Calculated properties

LDA predicts that a sheet of ZrSn3Se8 (P-3m1) (1 layer) has an ionization potential of 6.2 eV. HSE06@PBE predicts that the (11-20) trigonal ZnSiN2 surface (P3m1) (7.7 Å film) has an ionization potential of 6.2 eV. PBE+D3(BJ) gives an isolated sheet of monoclinic LiBiBr4 (lithium bismuth bromide) (C2/m) (2 layers) an ionization potential of 6.9 eV. PBE gives the (11-20) surface of rhombohedral In2GaAl2P5 (indium gallium aluminum phosphide) (R3m) (6.0 Å film) an ionization potential of 5.5 eV. PBEsol gives the (11-20) surface of trigonal CdZnSe2 (cadmium zinc selenide) (P3m1) (6.2 Å film) an ionization potential of 5.9 eV. PBE+D3(BJ) gives the (001) monoclinic GeSiO4 surface (P21/c) (7.0 Å film) an ionization potential of 6.9 eV. r²SCAN predicts that the (100) surface of SnSiO4 (P-421m) (4.5 Å film) has an ionization potential of 8.3 eV. PBE predicts that the (110) thortveitite-type Mg2As2O7 surface (5.2 Å film) has an ionization potential of 7.6 eV. PBE predicts that a sheet of Pt4O4SeS3 (P3m1) (1 layer) (remark: doubtful) has an ionization potential of 5.3 eV. BLYP predicts that the (001) α-cristobalite-like CO2 surface (9.9 Å film) has an ionization potential of 9.1 eV. PBE predicts that the (11-20) surface of TlGaPAs (P3m1) (4.1 Å film) has an ionization potential of 5.4 eV. HSE06@PBE gives the (110) orthorhombic Li2SiO3 surface (Cmc21) (4.6 Å film) an ionization potential of 7.8 eV.